An O atom (bonded to C, and to Ga of the surface; accepting an H bond from O) of intact adsorbed hexafluoroacetylacetone (enol) on clean β-Ga2O3(010) slab (adsorbate coverage of 0.73 per nm²) was studied in PBEsol ΔSCF on r2SCAN+rVV10 geometries (remark: not checked against measurements; the surface is metastable, as it has a lower form; at best metastable, as a reacted form is lower; a bond of the surface opens), where its O 1s binding energy shift with respect to O bonded to C in Hhfac vapor equals -0.54 eV.

Within rev-vdW-DF2, the band of the symmetric Ru-C stretch of CH3 bonded to three Ru (one mode per cell) at the reacting site after the step SiMe3* → SiMe2* + Me* (earlier: SiMe3(NMe2) dissociates at its bond to NMe2) on pristine Ru(0001) (cell covering 1.0 square nanometres) (remark: such values missed their lab check in r2SCAN+rVV10; the product may have lower forms) is found to have a harmonic wavenumber of 392 cm^-1.

Within r2SCAN, an O atom (bonded to 4 In; 3.09 Å from the defect) at an O vacancy (charge 0; the missing O was bonded to 3 In and 1 Ga; nearest metals In at 1.8 Å, In at 2.0 Å, Ga at 2.1 Å, In at 2.7 Å and Ga at 3.7 Å) in amorphous In-Ga oxide (In:Ga = 3:1) (remark: not checked against measurements; a learned potential made the glass; it may ionize in a larger cell; with the core hole its sign may differ) is found to have an O 1s binding energy shift without final-state effects, relative to the O average in the defect-free film of 0.39 eV and an initial-state O 1s core-level binding energy shift relative to the same atom in the defect-free structure of -0.11 eV.

Fe on Ru's site in RuSi in Pm-3m was studied in r2SCAN, where its net Bader charge of iron equals -0.19 e, its local magnetic moment on Fe equals 0 Bohr magnetons, its relaxation volume equals -3.7 Å^3, its minimum Fe-Si distance equals 2.47 Å and its minimum Fe-Ru distance equals 2.89 Å.

Within r2SCAN on r2SCAN+rVV10 geometries, a Cl atom (bonded to Al; accepting 2 H bonds from O) of intact adsorbed AlMe2Cl on amorphous Si2N2O terminated with 1.7 NH2, 3.4 OH and 3.4 NH per nm² (adsorbate coverage of 0.85 per nm²) (remark: one small patch, and a learned potential made the glass; the surface is metastable, as it has a lower form) is found to have a Cl Bader charge (ground state) of -0.81 e, a Bader charge on core-ionised Cl, counting the hole's positive charge of 0.00 e and an adsorbate's uptake of Bader electrons in response to core ionisation (overstates the charge transfer) of 0.11.

Within PBEsol on r2SCAN geometries, interstitial zinc in V2N in #162 (remark: not checked against measurements) is found to have an E_sol(Zn) vs. bulk Zn of 5.31 eV.

Within ωB97M-V//r2SCAN+rVV10, the reaction Hf(OiPr)* + 3 F* → Hf vacancy + HfF3(OiPr)(g) at a top Hf atom (originally bonded to 6 F; already out on the surface, 6.3 Å from its lattice site) on m-HfO2(-111) fluorinated to 18.3 F per nm² (rebuilt surface, 1.31 nm² simulation cell) (remark: not checked against measurements; a state may be metastable; the surface has many rebuilt forms, and lower ones may exist; the surface is metastable, as it has a lower form) is found to have an energy required for desorption of the etch product of 2.67 eV.

bond cleavage in adsorbed SiBr3I yielding SiBr3* + I* on the Mo/Si termination of tetragonal MoSi2(110) was studied in harmonic transition-state theory on r2SCAN+rVV10//rev-vdW-DF2 (remark: the same calculation in rev-vdW-DF2 missed its lab check on barriers; the barrier may be too low, as DFT didn't follow the whole path), where its base-10 logarithm of the forward reaction rate constant in s⁻¹ at 200 °C equals 9.0, its base-10 logarithm of the forward reaction rate constant in s⁻¹ at 300 °C equals 9.6, its base-10 logarithm of the forward reaction rate constant in s⁻¹ at 400 °C equals 10.0, its log10 of the reverse reaction rate per site in s⁻¹ at unit coverages and 300 °C equals 4.0 and its common logarithm of the reaction probability per molecule striking the surface from the gas at 300 °C equals 0.0.

Within HSE06 on r2SCAN geometries, substitutional Te on the Sb site at the Sb-core 90° Shockley partial in AlSb in #216 (Burgers vector 1/6⟨112⟩, line along ⟨110⟩, glide plane (111), core structure: glide set, with the double-period reconstruction, one defect per 17.5 Å of line) (remark: the same calculation in r2SCAN missed its lab check in Si; the core shifts or is rebuilt, so it depends on the defects' spacing; includes the potential of a charged line, which depends on the cell) is found to have a defect–dislocation interaction energy at E_F = E_g/2 above the VBM, attraction counted as positive, charge -2 at the core and +1 in bulk of 0.85 eV and a binding energy to the dislocation in charge state +1 (positive = attractive) of -0.11 eV.

Within HSE06 on r2SCAN geometries, an In atom (bonded to 5 O; to 6 O without the defect; 2.23 Å from the defect) at an O vacancy (charge +2; the missing O was bonded to 2 In and 2 Ga; nearest metals In at 2.1 Å, Ga at 2.2 Å, In at 2.2 Å, Ga at 2.5 Å and Ga at 3.7 Å) in In-Ga-O in the amorphous phase (In:Ga at. ratio 2:1) (remark: such values missed their lab check, which had only other elements; a learned potential made the glass; the sign means little, as η is near 1) is found to have a ¹¹⁵In NQCC (C_Q) of 274 MHz.

O_i point defect near the interface of a-HfO2 on a-In3GaZn2O8 (inside the amorphous HfO2 film, 5.1 Å off interface 1, +2 state bonded to 3 hafnium and 1 oxygen, -2 state bonded to 3 hafnium) was studied in TASK (remark: one site in one model; shallow levels aren't counted; includes a wider rearrangement of the stack; the defect moves or rebonds away from this site), where its thermodynamically stable charge state with E_F at the valence band maximum of amorphous In3GaZn2O8 equals 0.00 e and its charge state of lowest formation energy at the conduction band minimum of amorphous In3GaZn2O8 equals -2 e.

Within r2SCAN, an extra Zr atom in amorphous Ru50Ti50 (relaxed from the largest voids, mean over sites) (remark: a learned potential made the glass) is found to have a net Bader charge on Zr at the saddle point of the lowest-barrier jump of 1.10 e, a QTAIM atomic volume of Zr at the saddle point of the hop with the smallest migration barrier of 14.6 Å^3, a μ(Zr) at the saddle point, lowest-barrier hop of 0 Bohr magnetons and a Zr nearest-neighbor distance in the transition state of the easiest hop of 2.50 Å.